Computed values

PBEsol on HSE06 geometries predicts that the O vacancy neighboring Mg at the Al position in alpha-Al2O3 (charge 0, spin 1/2, about C1 symmetry, nucleus: Al with 5 O at 1.80 to 1.96 Å, 2.91 Å from the atom with the most spin) has a quadrupole coupling constant CQ(²⁷Al) of 4.30 MHz and an atomic spin population (Voronoi partitioning) of 0.135 electrons.